Calculated properties

## amorphous oxide with a metal composition of In:Ga:Zn = 3:1:1, Zn atom (neighbours O at 1.94, 1.95 and 1.99 Å; H at 1.70 Å; nearest metal In at 3.04 Å; 1.7 Å from the defect) at an O vacancy holding one H (charge -1; as H on metal; the missing O was bonded to 2 In and 2 Zn; nearest metals Zn at 1.8 Å, Zn at 1.9 Å, In at 2.1 Å, In at 2.6 Å and Zn at 3.7 Å)
r2SCAN results
remark: not checked against measurements; a learned potential made the glass; it may ionize in a larger cell; metals trap two of the electrons, and in HSE06 such forms are almost never as stable as charge +1; without the cell's charged background, about 0.2 eV higher per unit of positive charge; with the core hole its sign may differ
initial-state chemical shift of the Zn 1s binding energy from its mean in the defect-free film: 0.67 eV
Zn 1s binding energy shift in the initial-state approximation, relative to the same atom without the defect: 0.79 eV

## Al<sub>2</sub>O<sub>3</sub>/Si(001) stack, Si atom (bonded to 1 H at 1.59 Å and 3 Si at 2.33 to 2.34 Å; bonded to the added H; 8.4 Å into the Si from the other interface) at interstitial H (charge +1; 7.8 Å into the Si from the interface) in a stack
HSE06 ΔSCF results
remark: atoms' shifts narrowly missed their lab check; one small model of the interface; the frozen core made Si's shifts 12% too large in test molecules
binding-energy shift of the Si 2p photoemission line from its mean position in the defect-free Si interior: 1.14 eV

## an N vacancy with added Cl near the interface of Si3N4 on the polar faces of Al0.25Ga0.75N, 1.2 Å into the amorphous Si3N4 from interface 1, the metal face, (0001), of Al0.25Ga0.75N against Si3N4
HISS results
remark: one site in one model; includes a wider rearrangement of the stack; not checked against measurements
Cl binding energy at fixed charge state q = 0 (free-atom reference, positive = bound): 1.65 eV
BE w.r.t. free Cl atom (positive = bound, E<sub>F</sub> at Al<sub>0.25</sub>Ga<sub>0.75</sub>N CB edge): 0.68 eV

## adsorbed H atom on B-precovered Ru(10-15), B precoverage 23.6 × 10¹⁴ cm⁻², 1.35 nm² cell
rev-vdW-DF2 results
remark: this method missed its lab check on clean surfaces; the search may have missed a lower arrangement of the layer
ΔE<sub>form</sub>, H<sub>2</sub>(g) reference: -0.71 eV
adsorption energy penalty vs. the clean surface (positive = weaker binding): -0.07 eV

## W(110) with half a monolayer of O adsorbed at three-fold hollows in a (2×1) pattern, In atom (in C2H6In; bonded to 2 C, and to 3 W of the surface) of the adsorbed product of the step InMe3 → InMe2* + Me*, coverage 0.88 per nm²
PBEsol ΔSCF on r2SCAN+rVV10 geometries results
remark: not checked against measurements; the product may have lower forms
work-function-corrected In 3d5/2 core-level shift relative to In bonded to 3 C in gaseous InMe3 (adsorbate-free surface Φ added): -1.34 eV

## gaseous Ni(Me-amd)(HCOO), Me-amd: N,N'-dimethylacetamidinate
ωB97M-V//ωB97X-D3(BJ) results
remark: spin-contaminated
spin multiplicity of the ground state: 1

## gas-phase protolysis Ru(acac)2(CO)2 + HCl → Ru(acac)Cl(CO)2 + Hacac, Hacac: acetylacetone (enol), acac: acetylacetonate
ωB97X-D3(BJ) results
length of the reacting Ru–O bond in the first reactant: 2.05 Å
BO_Mayer(Ru–O) of the reacting bond in reactant 1: 0.96
Hirshfeld partial charge on the Ru atom of the first reactant: 0.45 e
second reactant's reacting H–Cl bond length: 1.28 Å
BO_Mayer(H–Cl) of the reacting bond in reactant 2: 0.99

## bare anatase TiO2(101), ordered monolayer of the thiol C7H8S (R-SH → RS* + H*, R = benzyl, H* on a surface anion), 3.45 molecules per nm², 2 per cell
r2SCAN+rVV10 on rev-vdW-DF2 geometries results
remark: not checked against measurements; protons moved, so the layer isn't quite the equation's product
ΔE<sub>rxn</sub> per molecule (vs uncoated surface + gas, negative if favourable): -1.27 eV

## Si(100)-(2×1) surface with all dimers doubly occupied by H (one per dimer atom), one impact of a neutral 50 eV Ar atom, incident at 75° from the normal, on a line that passes 1.98 Å from H 1.4 Å above the top and 1.01 Å from H 1.4 Å above the top, slab at 0 K, depths below the host's highest atom, negative above it
r2SCAN molecular dynamics results
remark: one trajectory, not a mean
kinetic energy carried by the projectile 234 fs into the trajectory: 30.28 eV

## cubic Al1 Mo3 (space group Pm-3n), vacancy-mediated migration of Zn, on Mo's site, paired with a vacancy of Mo
optB86b-vdW on r2SCAN geometries results
remark: the same calculation in r2SCAN missed its lab check; an upper bound
diffusion activation energy at constant vacancy concentration: 2.42 eV

## amorphous Al<sub>2</sub>O<sub>3</sub> with 7.2×10¹⁴ F atoms/cm², ligand transfer F* + Zn(C2H5)2 → C2H5* + ZnF(C2H5), which hands C2H5 to a top Al atom (originally bonded to 2 O and 2 F), 1.11 nm² cell
r2SCAN+rVV10 results
remark: one patch of a glass that a learned potential made; the surface is metastable, as it has a lower form
bond distance of the new C–Al bond in the final state: 1.93 Å

## baddeleyite (ZrO<sub>2</sub>), Al-for-Zr substitution paired with a Ge-for-Zr substitution, charge 0, spin 1/2, about C1 symmetry, nucleus: O with 1 Ge at 1.80 Å and 2 Zr at 2.26 to 2.32 Å, 2.45 Å from the atom with the most spin
r2SCAN on HSE06 geometries results
remark: a lower, rearranged state exists
¹⁷O quadrupolar coupling constant C<sub>Q</sub>: -5.88 MHz
Voronoi atomic spin population ρ: 0.137 electrons

## Si<sub>0.5</sub>Ge<sub>0.5</sub>(100)-(2×1):H surface with one H bonded to each dimer atom, recoil ejection of H from the surface, kick 25° from the outward normal at a random open azimuth to the H atom, which has 1 H-Ge bond to the surface and is outermost, 1.22 nm² cell at 0 K
r2SCAN molecular dynamics results
remark: not checked against measurements
estimated outward translational energy of the desorbed H atom after a recoil of 3.461 eV: 0.08 eV
estimated outward translational energy of the desorbed H atom after a recoil of 3.726 eV: 0.28 eV
estimated outward translational energy of the desorbed H atom after a recoil of 5.228 eV: 1.49 eV

## monoclinic HfO<sub>2</sub>, Si-for-Hf substitution paired with a vacancy on the O sublattice, on the O site with 3 Hf neighbours at a mean 2.08 Å, net spin 0 μB at charge 0 and 1 μB at charge -1
r2SCAN results
remark: one vibration describes it poorly; the host also self-traps holes; such values missed their lab check
emission FWHM at 0 K for hole capture in charge state -1: 0.38 eV

## Pd on Ta's site in amorphous Ir45Ta55, mean over sites
r2SCAN results
remark: not checked against measurements; a learned potential made the glass; only 2 sites gave a value
substitutional formation energy referenced to bulk Pd and bulk Ta: 0.24 eV

## heavily doped BP (F-43m) with 1.56% substitution of P by Si ([Si] = 6.7×10²⁰ cm⁻³), periodic array of neutral dopants, at the undoped r2SCAN lattice, no spin-orbit coupling
r2SCAN results
remark: not checked against measurements
calculated band gap E<sub>g</sub> of the undoped host: 1.411 eV